DFT results

## AgInSTe (#5), C2-type ordering
MACE-MPA-0+D3(BJ) (machine-learned potential) results
atomic volume: 28.5 Å³/atom